crystal & case & theory & remark & result \\
\hline
single lead adatom on the chlorine-terminated (111) surface of silicon (one chlorine atom per top-layer atom) & - & HSE06+D3(BJ)//r²SCAN+rVV10 & the same calculation in r2SCAN+rVV10 missed its lab check on metal adatoms; D3's coefficients switch near this geometry & E_ads (vs. isolated atom, negative = bound) -1.075 eV \\
Cr impurity at the coincidence-matched Cu(111)/Ta(110) (bcc) heterointerface & one impurity atom per 0.78 nm², near-coincidence match of 14:10 surface cells, in-plane rotation 10.2°, misfit accommodated by straining the tantalum 3.1% and -2.7% & RPBE & not checked against measurements; an idealized interface, with no sites tried inside the Ta & E_seg at the most favorable segregation site, relative to a substitutional site in bulk Cu (negative if bound) -0.26 eV \\
reaction Si3H8* → SiH3SiH2* + SiH3* on the Co/Si termination of CoSi(100) precovered by Cp at 1.9 per nm² & slab cell with a surface area of 1.56 nm² & rev-vdW-DF2 & not checked against measurements; an adsorbate has partly split; an adsorbed state may be short-lived; it may split as it lands & ΔEr (each adsorbed species calculated separately) -0.77 eV \\
In-Ga-Zn oxide (amorphous, 2:1:1 metal atomic ratio) & O atom (bonded to 1 In, 1 Ga and 2 Zn; 3.40 Å from the defect) at interstitial H (charge -1; as H on metal; nearest metals In at 1.8 Å, In at 1.9 Å, Zn at 2.7 Å, Zn at 3.0 Å and In at 3.2 Å) & LAK on r²SCAN geometries & such values missed their lab check; a learned potential made the glass; usually not the lowest form at this charge & oxygen-17 quadrupolar coupling C_Q 3.60 MHz \\